{"formula": "Au2HgAs2", "sg": "C2/m", "xc": "r2SCAN+rVV10", "mass per unit volume [g/cm^3]": 10.76, "energy of cohesion [eV/atom]": 2.94, "density of states at the Fermi level [per eV per atom]": 0.039}
{"formula": "orthorhombic Ti2WO6", "sg": "Pnnm", "xc": "r2SCAN+U", "ΔEf [eV/atom]": -2.85}
{"formula": "monoclinic CsBa3V7RuAs8", "sg": "C2", "xc": "r²SCAN", "cell volume per atom [Å3/atom]": 22.3}
{"formula": "hexagonal Al4SiC4", "sg": "P63mc", "xc": "r²SCAN", "magnetic moment per atom [μB per atom]": 0.00}
{"formula": "MoSi", "sg": "Pm-3m", "xc": "r²SCAN", "mass per unit volume [g/cm^3]": 7.41, "E_compound − E_competing phases [meV per atom]": 392, "energy of cohesion [eV/atom]": 5.19, "density of states at the Fermi level [per eV per atom]": 1.15}
{"formula": "(1 1 0) CaF2-type iron disilicide surface", "xc": "r²SCAN", "remark": "perhaps lowered by a distortion", "specific surface energy [J/m^2]": 1.54}
{"formula": "orthorhombic NiBTe3", "sg": "Pnnm", "xc": "r2SCAN+rVV10", "magnetic moment per atom [μB per atom]": 0.00}
{"formula": "B2S3", "sg": "P1", "xc": "r²SCAN", "calculated band gap Eg [eV]": 3.15, "experiment": "B2S3 (phase not stated): band gap = 3.7 eV"}
{"formula": "(2 1 0) cubic TaMn surface", "sg": "Pm-3m", "case": "ISPIN = 1", "xc": "r²SCAN", "specific surface energy [J/m^2]": 3.66}
{"formula": "triclinic CaAl2TaS6", "sg": "P-1", "xc": "r²SCAN", "cell volume per atom [Å3/atom]": 21.3}
{"formula": "monoclinic Sn2Ge", "sg": "Cc", "xc": "r²SCAN", "magnetic moment per atom [μB per atom]": 0.00}
{"formula": "hexagonal La2MnCd2P4", "sg": "P63/mmc", "xc": "r²SCAN", "magnetic moment per atom [μB per atom]": 0.00}